- tetragonal Mg2ZrIn (P4/mmm, no. 123): PBEsol mean atomic volume 22 Å³/atom